DFT results

Al in hcp Ru at the symmetric tilt grain boundary with boundary plane (11-21) and rotation axis [1-100], substituting for Ru on the boundary plane, one solute atom per 0.84 nm² by DFT-r2SCAN (remark: this method missed its lab check) -> E_seg vs. substitutional solute in bulk Ru (E_seg < 0: segregation favored) -0.52 eV